compound, space group, method, remark, "energy of mixing ΔE_mix (reference states: InGeGaTe3 and InGeGaSe3, both in space group I4mm) [meV/atom]"
orthorhombic In2Ge2Ga2Te3Se3, #38, HISS, doubtful: the cell and its end members may not have kept one structure, 12.63